Simulation summary

According to r²SCAN, the Nᵢ–Oᵢ pair in elemental silicon (Si) (charge +1, Cs symmetry, local vibrational mode: the 4th highest of 6) has a share of the mode's kinetic energy (on a Si 1.74 Å from the defect's N) of 0.50, a share of the mode's kinetic energy (on a Si 1.72 Å from the defect's N) of 0.21, a share of the mode's kinetic energy (on the defect's O) of 0.11, a share of the mode's kinetic energy (on a Si 1.75 Å from the defect's N) of 0.07, a share of the mode's kinetic energy (on a Si 1.78 Å from the defect's O) of 0.03 and a share of the mode's kinetic energy (on a nearby Si, the higher in share of 2 such) of 0.03.

At the LC-ωPBE-D3(BJ)/SMD//B3LYP-D4 level, the cleavage of the Si–O bond by aqueous F⁻ in the Si(OH)₂F-OSiH₃ cluster model of SiO₂ (3 further explicit waters, etchant at 1 mol/L, associative path) (remark: this method missed its lab check) shows a Gibbs energy of the reactant complex relative to the separated reactants (25 °C) of 14.9 kJ/mol, a Gibbs energy of the first transition state relative to the separated reactants (Si-F forms, 25 °C) of 31.6 kJ/mol, a Gibbs energy of the intermediate relative to the separated reactants (adduct, 25 °C) of 6.7 kJ/mol, a Gibbs energy of the second transition state relative to the separated reactants (Si-O breaks, 25 °C) of 72.5 kJ/mol and a Gibbs energy of the product complex relative to the separated reactants (25 °C) of 17.9 kJ/mol.

According to r²SCAN, the Fᵢ defect in AlMo₃ (No. 223) (another low site, F next to 1 Al and 3 Mo, 1.47 Å from the nearest ideal Al site) has a Bader charge of F of -0.93 e and a Bader volume of F of 8.0 Å³.

At the r²SCAN ΔSCF on r²SCAN+rVV10 geometries level, a Ru atom (in C5H5Ru; bonded to 5 C, and to 4 Pt of the surface) of the adsorbed product of the step RuCp2 → Ru(C5H5)* + C5H5* on adsorbate-free Pt(111) (coverage 0.94 per nm²) (remark: not checked against measurements; the program warned about the relaxation's electronic state; the product may have lower forms; less sure for a transition metal in a compound) shows a core-level Ru 3d5/2 binding-energy shift (relative to Ru bonded to 10 C in gaseous RuCp2, after adding the adsorbate-free surface's work function) of -0.30 eV, an initial-state part of the Ru 3d5/2 shift (relative to Ru bonded to 10 C in gaseous RuCp2, after adding the adsorbate-free surface's work function) of 2.77 eV and a final-state (screening) part of the Ru 3d5/2 shift (relative to Ru bonded to 10 C in gaseous RuCp2, after adding the adsorbate-free surface's work function) of -3.07 eV.

At the r²SCAN+rVV10 level, polar orthorhombic Hf₀.₅Zr₀.₅O₂ (space group 29) with cation-site Mg at 6.25% and compensating O vacancies on 3.12% of the O sublattice ((111) film at +2% biaxial strain, one quasi-random Hf15Zr15Mg2O62 cell) shows a density of 7.749 g/cm³ and an effective polar phonon frequency of 274 cm-1.

At the rev-vdW-DF2 level, an ordered monolayer of the thiol C8H18S (R-SH → RS* + ½ H2, R = octyl) on bare Mo(110) substrate (4.77 molecules per nm², 1 per cell) (remark: this kind of calculation missed its lab check; such tilts were far too large) shows a tilt of the tails from the surface normal of 35 degrees.

According to harmonic transition-state theory on rev-vdW-DF2, the elementary step RhCl(CO)₂* → RhCl(CO)* + CO* on Rh(111) in the presence of 7.9 preadsorbed CO per nm² (1.01 nm² cell) (remark: this method missed its lab check on clean surfaces' barriers; any barrier to entering the layer is left out; may be too fast, as any rise to the separated fragments isn't counted) has a log10 of the reaction probability per collision from the gas (300 °C, if the layer doesn't block it) of 0.0.

At the HSE06 on r²SCAN+rVV10 geometries level, wurtzite AlN with B on 25% of the cation sites, with the dopants confined to every second basal plane (stress-free, Al36B12N48 cell) (remark: this method missed its lab check) shows a calculated band gap (counting any defect levels) of 4.7 eV.